First-principles data

With the study of doping limits (r²SCAN, against HSE06's band edges), we obtain for Mg2CdS3 (Cmc21) a lowest Fermi level attainable by p-type doping, referenced to the VBM of 0.32 eV and an n-type Fermi-level limit below EC of -0.167 eV.
Calculations on chalcopyrite copper gallium sulfide with the study of doping limits (r²SCAN+rVV10, against HSE06's band edges) yield a lowest Fermi level attainable by p-type doping, referenced to the VBM of -0.35 eV and an n-type Fermi-level limit below EC of 0.776 eV.
With the study of doping limits (r²SCAN, against HSE06's band edges), we obtain for LiAlS2 (lithium aluminum disulfide) (I-42d) a lowest Fermi level attainable by p-type doping, referenced to the VBM of 0.83 eV and an n-type Fermi-level limit below EC of 0.41 eV.
Calculations on rosiaite-type strontium metaantimonate with the study of doping limits (r²SCAN, against HSE06's band edges) yield a lowest Fermi level attainable by p-type doping, referenced to the VBM of 1.14 eV and an n-type Fermi-level limit below EC of -0.84 eV.
Calculations on α-germanium telluride with the study of doping limits (r²SCAN+rVV10, against HSE06's band edges) yield a lowest Fermi level attainable by p-type doping, referenced to the VBM of -0.44 eV and an n-type Fermi-level limit below EC of 0.663 eV.
With the study of doping limits (r²SCAN+rVV10, against HSE06's band edges), we obtain for Cu2ZnSiTe4 (I-4) a lowest Fermi level attainable by p-type doping, referenced to the VBM of -0.11 eV, an n-type Fermi-level limit below EC of 0.85 eV and a minimum of the electron and hole doping limits of -0.11 eV.
Calculations on Sc3GaO6 (Ia-3) with the study of doping limits (r²SCAN, against HSE06's band edges) yield a lowest Fermi level attainable by p-type doping, referenced to the VBM of 0.93 eV and an n-type Fermi-level limit below EC of 0.22 eV.
Calculations on anti-Ruddlesden–Popper Ca4As2O (I4/mmm) with the study of doping limits (r²SCAN+rVV10, against HSE06's band edges) yield a lowest Fermi level attainable by p-type doping, referenced to the VBM of -0.44 eV, an n-type Fermi-level limit below EC of -0.42 eV and a minimum of the electron and hole doping limits of -0.44 eV.
Calculations on Ca2V2O7 (calcium pyrovanadate) (P-1) with the study of doping limits (r²SCAN, against HSE06's band edges) yield a lowest Fermi level attainable by p-type doping, referenced to the VBM of 1.73 eV.
With the study of doping limits (r²SCAN, against HSE06's band edges), we obtain for Ba2LuAuO4 (P4/mmm) a lowest Fermi level attainable by p-type doping, referenced to the VBM of 0.84 eV.
With the study of doping limits (r²SCAN+rVV10, against HSE06's band edges), we obtain for Ag2HgGeTe2S2 (Pmn2_1) a lowest Fermi level attainable by p-type doping, referenced to the VBM of 0.28 eV and an n-type Fermi-level limit below EC of 0.361 eV.
Calculations on Tl3LaO6 (Ia-3) with the study of doping limits (r²SCAN, against HSE06's band edges) yield a lowest Fermi level attainable by p-type doping, referenced to the VBM of 1.69 eV and an n-type Fermi-level limit below EC of -1.30 eV.
Calculations on SrLa3MgAlO8 (Amm2) with the study of doping limits (r²SCAN, against HSE06's band edges) yield a lowest Fermi level attainable by p-type doping, referenced to the VBM of 1.69 eV.
Calculations on Ti2ON2 (Cmc2_1) with the study of doping limits (r²SCAN+rVV10, against HSE06's band edges) yield a lowest Fermi level attainable by p-type doping, referenced to the VBM of 2.02 eV and an n-type Fermi-level limit below EC of 0.08 eV.
Calculations on CuHg2AlTe4 (I-4) with the study of doping limits (r²SCAN+rVV10, against HSE06's band edges) yield a lowest Fermi level attainable by p-type doping, referenced to the VBM of 0.04 eV, an n-type Fermi-level limit below EC of 0.35 eV and a higher of the two doping limits, each measured into the gap from its band edge of 0.35 eV.
With the study of doping limits (r²SCAN, against HSE06's band edges), we obtain for HfTeO5 (Cc) a lowest Fermi level attainable by p-type doping, referenced to the VBM of 1.47 eV and an n-type Fermi-level limit below EC of 0.52 eV.
Calculations on ordered LiTa0.125Nb0.875O3 (R3) with the study of doping limits (r²SCAN, against HSE06's band edges) yield a lowest Fermi level attainable by p-type doping, referenced to the VBM of 2.29 eV and an n-type Fermi-level limit below EC of 0.72 eV.
With the study of doping limits (r²SCAN+rVV10, against HSE06's band edges), we obtain for TeSe5 (C2) a lowest Fermi level attainable by p-type doping, referenced to the VBM of -0.31 eV.
With the study of doping limits (r²SCAN, against HSE06's band edges), we obtain for Cu2O (cuprous oxide) (Pn-3m) a lowest Fermi level attainable by p-type doping, referenced to the VBM of -0.87 eV and an n-type Fermi-level limit below EC of 0.50 eV.
Calculations on Sb3AsTe6 (P2_1/m) with the study of doping limits (r²SCAN+rVV10, against HSE06's band edges) yield a lowest Fermi level attainable by p-type doping, referenced to the VBM of -0.11 eV.
With the study of doping limits (r²SCAN, against HSE06's band edges), we obtain for HgInAsSe (R3m) a lowest Fermi level attainable by p-type doping, referenced to the VBM of 0.77 eV.
With the study of doping limits (r²SCAN+rVV10, against HSE06's band edges), we obtain for Cd2BeTe3 (Cmc2_1) a lowest Fermi level attainable by p-type doping, referenced to the VBM of -0.50 eV and an n-type Fermi-level limit below EC of 0.521 eV.
With the study of doping limits (r²SCAN+rVV10, against HSE06's band edges), we obtain for Ga2AlAsTe3 (Pc) a lowest Fermi level attainable by p-type doping, referenced to the VBM of -0.30 eV and an n-type Fermi-level limit below EC of 0.306 eV.
With the study of doping limits (r²SCAN+rVV10, against HSE06's band edges), we obtain for CdSnSbP (Cc) a lowest Fermi level attainable by p-type doping, referenced to the VBM of -0.08 eV and an n-type Fermi-level limit below EC of -0.28 eV.
With the study of doping limits (r²SCAN, against HSE06's band edges), we obtain for SrNb2O6 (Pbcn) a lowest Fermi level attainable by p-type doping, referenced to the VBM of 1.59 eV.
Calculations on zinc-blende ZnS (F-43m) with the study of doping limits (r²SCAN+rVV10, against HSE06's band edges) yield a lowest Fermi level attainable by p-type doping, referenced to the VBM of -0.41 eV and an n-type Fermi-level limit below EC of 0.191 eV.
Calculations on CdAlSbSe (I2_12_12_1) with the study of doping limits (r²SCAN, against HSE06's band edges) yield a lowest Fermi level attainable by p-type doping, referenced to the VBM of 0.64 eV and an n-type Fermi-level limit below EC of -0.04 eV.
With the study of doping limits (r²SCAN+rVV10, against HSE06's band edges), we obtain for Ge4TeSe3 (R3m) a lowest Fermi level attainable by p-type doping, referenced to the VBM of -0.70 eV.
With the study of doping limits (r²SCAN+rVV10, against HSE06's band edges), we obtain for 3R-indium monoselenide a lowest Fermi level attainable by p-type doping, referenced to the VBM of -0.38 eV.
Calculations on ordered HgSe0.25S0.75 (Pmn2_1) with the study of doping limits (r²SCAN+rVV10, against HSE06's band edges) yield a lowest Fermi level attainable by p-type doping, referenced to the VBM of 0.06 eV.
With the study of doping limits (r²SCAN, against HSE06's band edges), we obtain for TlGe3SbTe5 (Cm) a lowest Fermi level attainable by p-type doping, referenced to the VBM of -0.15 eV, an n-type Fermi-level limit below EC of 0.77 eV and a minimum of the electron and hole doping limits of -0.15 eV.
With the study of doping limits (r²SCAN+rVV10, against HSE06's band edges), we obtain for Ga2GeSe (I-42d) a lowest Fermi level attainable by p-type doping, referenced to the VBM of 0.12 eV, an n-type Fermi-level limit below EC of 0.22 eV and a minimum of the electron and hole doping limits of 0.12 eV.